DFT results

La4PdPt3P2As2O4 in Fmm2 was studied in r²SCAN, where its mean nearest-neighbour (NN) distance of platinum for a coordination number of 4 equals 2.443 Å.